* SnPbGe₂ (space group Pm, #6): PET-MAD-S 1.6 (machine-learned potential) θD^el 196.9 K
* Zn₅S₂Se₂Te (space group Imm2, #44): GGA-PBEsol θD^el 285.4 K
* GaAl₃N₃P (space group P3m1, #156): GGA-PBE θD^el 633.2 K
* InAl₂P₂As (space group Imm2, #44): PET-OMat-S (machine-learned potential) θD^el 376.2 K
* HfWC (space group P3m1): GGA-PBEsol θD^el 385.0 K
* Pb4SeS3 (space group Pm-3m): GGA-PBEsol θD^el 221.6 K
* MgCd₃SSe₃ (space group R3m, #160): GGA-PBEsol θD^el 200.7 K
* ordered In₀.₇₅Ga₀.₂₅Sb (space group P-43m, #215): GGA-PBE (remark: doubtful: the k-mesh, or the interpolation on it, may be too coarse) θD^el 169.9 K
* BaSrSnTiO₆ (space group F-43m, #216): rigid-ion Morse (force field) θD^el 537.4 K
* YLuScAlO₆ (space group R3, #146): MACE-MPA-0 (machine-learned potential) θD^el 523.6 K
* Na4HF3 (space group Pm-3m): r²SCAN+D3(BJ) θD^el 514.8 K
* B₃N₂P (space group P3m1, #156): GGA-PBEsol θD^el 1262 K